Calculated properties

With detailed balance with unit sticking on rev-vdW-DF2, we obtain for atomic chlorine adsorbed on Al-terminated NiAl(100) (remark: this method missed its lab check on binding energies) a log10 of the desorption rate constant in s⁻¹ at 200 °C of -31.3, a log10 of the desorption rate constant in s⁻¹ at 300 °C of -23.4 and a log10 of the desorption rate constant in s⁻¹ at 400 °C of -17.8.
With detailed balance with unit sticking on rev-vdW-DF2, we obtain for SiH3OC(CF3)(CHC(CF3)(O)) on Rh(100) (remark: this method missed its lab check on binding energies; some starts fell apart, so it may be short-lived) a log10 of the desorption rate constant in s⁻¹ at 200 °C of -8.8, a log10 of the desorption rate constant in s⁻¹ at 300 °C of -3.8 and a log10 of the desorption rate constant in s⁻¹ at 400 °C of -0.4.
With detailed balance with unit sticking on optB88-vdW//rev-vdW-DF2, we obtain for CH3NH2 on η2-CuAl(001), Al/Cu termination, axes chosen so that b < c < a (remark: the same calculation in rev-vdW-DF2 missed its lab check on binding energies) a log10 of the desorption rate constant in s⁻¹ at 200 °C of 2.7, a log10 of the desorption rate constant in s⁻¹ at 300 °C of 5.1 and a log10 of the desorption rate constant in s⁻¹ at 400 °C of 6.7.
Calculations on C2H2 adsorbed on θ-CuAl2(101) (Al/Cu-terminated) with detailed balance with unit sticking on optB88-vdW//rev-vdW-DF2 (remark: the same calculation in rev-vdW-DF2 missed its lab check on binding energies) yield a log10 of the desorption rate constant in s⁻¹ at 200 °C of -3.9, a log10 of the desorption rate constant in s⁻¹ at 300 °C of -0.3 and a log10 of the desorption rate constant in s⁻¹ at 400 °C of 2.3.
Calculations on Al(C2H5)2Cp adsorbed on Al-terminated Ni2Al3(10-11) with detailed balance with unit sticking on optB88-vdW//rev-vdW-DF2 (remark: the same calculation in rev-vdW-DF2 missed its lab check on binding energies; an adsorbate's ring lies on the surface, and has nearly left its metal; some starts fell apart, so it may be short-lived) yield a log10 of the desorption rate constant in s⁻¹ at 200 °C of -3.6, a log10 of the desorption rate constant in s⁻¹ at 300 °C of 0.3 and a log10 of the desorption rate constant in s⁻¹ at 400 °C of 3.0.
With detailed balance with unit sticking on rev-vdW-DF2, we obtain for AlH2Cl adsorbed on Al-terminated D023-ZrAl3(110) (remark: this method missed its lab check on binding energies) a log10 of the desorption rate constant in s⁻¹ at 200 °C of -5.1, a log10 of the desorption rate constant in s⁻¹ at 300 °C of -1.3 and a log10 of the desorption rate constant in s⁻¹ at 400 °C of 1.4.
With detailed balance with unit sticking on optB88-vdW//rev-vdW-DF2, we obtain for AlH2(EtCp) adsorbed on Al/Ru-terminated RuAl(110) (remark: the same calculation in rev-vdW-DF2 missed its lab check on binding energies; an adsorbate's ring lies on the surface, and has nearly left its metal) a log10 of the desorption rate constant in s⁻¹ at 200 °C of -24.9, a log10 of the desorption rate constant in s⁻¹ at 300 °C of -17.1 and a log10 of the desorption rate constant in s⁻¹ at 400 °C of -11.7.